Within r2SCAN with spin–orbit coupling, n-type carriers in Ga$_{2}$CaSe$_{2}$S$_{2}$ (space group #66) is found to have a maximum PF/τ at 300 K with a Seebeck coefficient of at least 100 μV/K in magnitude of 5.8 ×10¹⁰ W/(m K² s). Electrons in Sr2Ca2Bi2O (space group I4/mmm) was studied in r2SCAN with spin–orbit coupling (remark: The undoped crystal's own electrons and holes change the coefficient by 10 μV/K or more up to 10¹⁸ per cm³ at 900 K, and the second set's often at heavier doping and lower temperature too. Those values hang on the gap, and on giving electrons and holes the same relaxation time. r2SCAN usually makes a gap too narrow. HSE06 gives these bands a gap of 0.76 eV), where its maximum power factor per unit relaxation time (PF/τ) at 300 K equals 2.6 ×10¹⁰ W/(m K² s), its maximum power factor per unit relaxation time (PF/τ) at 600 K equals 8.3 ×10¹⁰ W/(m K² s) and its maximum power factor per unit relaxation time (PF/τ) at 900 K equals 19 ×10¹⁰ W/(m K² s).